{"compound": "C5H12Cl2N4OZn", "space_group": "P-1", "system": "at 6 GPa", "method": "optB88-vdW+U", "harmonic mean of the directional hole effective masses [m_0]": 4.295}